Simulation summary

DFT (PBEsol) gives rhombohedral Sn6Au5Ni (space group #148) (remark: doubtful) a mixing enthalpy with respect to P63/mmc AuSn and P63/mmc NiSn of 13.60 meV atom⁻¹.